r2SCAN+D3(BJ)-ATM gives VNbTi [No. 129] a mean density of states in a window of roughly ±0.4 eV centred on E_F of 1.341 states/eV per atom.